Simulation summary

DFT-r2SCAN run on Ag6(PF6)F6 in No. 148 finished: states at the Fermi level = 0.37 per eV per atom
DFT-r2SCAN run on Hf5NbRh4 in P4/mmm finished: states at the Fermi level = 0.72 per eV per atom